DFT results

Q: What does PBEsol give for Sc2S3 (P2_1/m)?
A: The maximum phonon frequency at Γ (simulation cell) is 379.2 cm-1.

Task: estimate the r²SCAN result for MgBeSe2 (Pmc2_1).
Answer: maximum phonon frequency at Γ (simulation cell) 513.3 cm-1 and mixing energy relative to MgSe and BeSe in the P63mc structure 55.31 meV atom⁻¹